DFT results

[DD-PBE0 on HSE06 geometries] 2H-AlN, substitutional vanadium on the Al site, charge -1, spin 3/2, about C1 symmetry, nucleus: Al with 4 N at 1.83 to 1.91 Å, 3.11 Å from the atom with the most spin: quadrupole coupling eQVzz/h of ²⁷Al = -5.33 MHz, net spin on the atom (in its Voronoi cell) = 0.029 electrons
[PBEsol on HSE06 geometries] alpha-Al2O3 [R-3c], C on O's site next to Y on Al's site, charge -1, spin 1/2, about C1 symmetry, nucleus: Al with 5 O at 1.85 to 2.04 Å and 1 C at 1.91 Å, 1.91 Å from the atom with the most spin: quadrupole coupling eQVzz/h of ²⁷Al = -13.8 MHz, net spin on the atom (in its Voronoi cell) = 0.012 electrons